Calculations on DyIr3B2 (P6/mmm, no. 191) with r2SCAN yield an imaginary part of the interband dielectric function at 0.5 eV of 53, an imaginary part of the interband dielectric function at 0.75 eV of 42, an imaginary part of the interband dielectric function at 1 eV of 24, an imaginary part of the interband dielectric function at 1.25 eV of 21, an imaginary part of the interband dielectric function at 1.5 eV of 19 and an imaginary part of the interband dielectric function at 2 eV of 18.

Calculations on Ca4PdAg2 (R-3m, no. 166) with r2SCAN yield an imaginary part of the interband dielectric function at 3 eV of 4.2 and an imaginary part of the interband dielectric function at 5 eV of 3.2.

With r2SCAN, we obtain for BaRh3BAs (Cmcm, no. 63) an imaginary part of the interband dielectric function at 3 eV of 13 and an imaginary part of the interband dielectric function at 5 eV of 6.2.

Calculations on HfMn4Ga (F-43m, no. 216) with r2SCAN yield an imaginary part of the interband dielectric function at 3 eV of 16 and an imaginary part of the interband dielectric function at 5 eV of 9.5.